r2SCAN+rVV10 run on Y2BiO5 (space group P21/c), no spin finished: computed min. direct gap = 1.20 eV
r2SCAN run on samarium scandium iron silicide (SmScFe₂Si₂) (space group P4/nmm), non-spin-polarized finished: volume per atom = 17.0 Å³ per atom
r2SCAN+rVV10 run on tantalum telluride (Ta₃Te₅) (space group C2/m) finished: volume per atom = 26.6 Å³ per atom
a learned potential, on a structure that the potential relaxed and DFT didn't run on LiSi₅BO₁₂ (space group P1) finished: equilibrium volume V0 from ML force field relaxation only (no DFT relaxation) = 12.07 Å³ per atom, ΔEf with both energy and relaxation from an ML potential instead of DFT = -3.053 eV per atom, MLIP energy above competing phases (MLIP-relaxed structure, no DFT relaxation) = 38 meV/atom
r2SCANh run on copper titanium oxide (Cu₂TiO₃) (space group C2/m) finished: volume per atom = 11.4 Å³ per atom
r2SCAN run on strontium vanadium antimonide (Sr₃VSb₃) (space group Cmce) finished: volumetric mass density = 4.64 g/cm^3, energy relative to the most stable decomposition products = 81 meV/atom, E_coh = 3.48 eV per atom
r2SCAN+rVV10 run on nickel molybdenum telluride (NiMo₃Te₄) (space group P1) finished: volume per atom = 22.8 Å³ per atom
r2SCAN+rVV10 run on Ag3ZrNbS5 (space group P3m1) finished: volumetric mass density = 5.65 g/cm^3, energy relative to the most stable decomposition products = 187 meV/atom, E_coh = 4.53 eV per atom, density of states at the Fermi energy = 0.30 per eV per atom
r2SCAN run on double perovskite OsScBa₂O₆ finished: μ0M = 0.00 T
HSE06 fit to orders, Monte Carlo run on spinel Cr₄InAgS₈ finished: TC (HSE06, energy mapping) = 104 K
r2SCAN run on niobium copper boride (Nb₅CuB₃) (space group Pmmn) finished: volume per atom = 13.0 Å³ per atom
r2SCAN run on GeSi₂N₄ (space group Pnma) finished: computed energy gap = 3.59 eV
HSE06+D3 run on Ni₂O(SO₄)₂·9H₂O (space group P1) (remark: the magnetic order is undecided) finished: largest local moment = 1.75 Bohr magnetons, μ0M = 0.14 T, energy of the lowest non-ferromagnetic order relative to the ferromagnetic state = 0.0 meV per magnetic atom
r2SCAN+U run on hafnium vanadium oxide (HfVO₃) (space group P6₃/mmc) finished: G-modulus = 63 GPa, E = 167 GPa
r2SCAN run on InBe₂Si₂N₅ (space group P2₁) finished: volumetric mass density = 4.51 g/cm^3, energy relative to the most stable decomposition products = 86 meV/atom, E_coh = 5.38 eV per atom
r2SCAN run on CaSc2Si2 (space group Cmmm) finished: E_form = -0.58 eV per atom
r2SCAN+rVV10 run on lanthanum scandium carbide (LaScC₂) (space group Pm) finished: net magnetic moment μ = 0.00 μ_B/atom
r2SCAN run on intermetallic CaMg₂Pd (space group Cmcm) finished: volumetric mass density = 3.51 g/cm^3, energy relative to the most stable decomposition products = -10 meV/atom, E_coh = 2.88 eV per atom, density of states at the Fermi energy = 0.54 per eV per atom
DD-RSH-CAM with spin-orbit coupling run on defect chalcopyrite Ga₂CdTe₄ finished: computed Eg^dir − Eg (DD-RSH-CAM) = 0.00 eV
r2SCAN run on Cu2RuO6 (space group P1) finished: net magnetic moment μ = 0.00 μ_B/atom
r2SCAN+rVV10 run on SbAs3Te6 (space group P21/m), (102) surface finished: E_surf = 0.28 J m⁻²
r2SCAN+rVV10 run on cerium scandium cadmium hydride (CeScCdH₇) (space group Immm) finished: E_form = -0.38 eV per atom
r2SCAN run on intermetallic Mn₂PtAl (space group I4/mmm) finished: volume per atom = 14.4 Å³ per atom
r2SCAN run on iron palladium silicide (Fe₂Pd₃Si) (space group P4/mmm) finished: largest local moment = 3.28 Bohr magnetons, μ0M = 0.95 T, absolute value of the spin polarization at EF = 61 %, energy of the lowest non-ferromagnetic order relative to the ferromagnetic state = 5 meV per magnetic atom